First-principles data

When a (001) film of ThC (about 8 Å thick, with Zr for the outermost Th) is calculated with DFT (r2SCAN), the E_vac − EF is 4.23 eV.

When a B(C) center (site 6 of 6) in ordered Ge1.5Si2.5C3 (space group P1, no. 1) (site fraction 1/12) is calculated with DFT-PBEsol, the N(E) within ~0.4 eV of EF is 0.046 states/eV per atom.

When ordered In2S1.5Se1.5(100) (space group C2, no. 5) (9.8-Å-thick slab) is calculated with PET-MAD-S 1.6 (machine-learned potential), the surface energy per unit area is 0.36 J m-2.

We ran MACE-MPA-0 (machine-learned potential) on Li3CuCl4 (space group R3m, no. 160) (remark: without LO-TO splitting) and found that its highest optical phonon frequency at Γ is 382 cm^-1.